DFT results

Ag3CuLi4Sr4O8 (space group Pm); PBEsol (remark: doubtful: the cell and its end members may not have kept one structure); mixing enthalpy with respect to P-4m2 SrLiCuO2 and P-4m2 SrLiAgO2: -6.135 meV atom⁻¹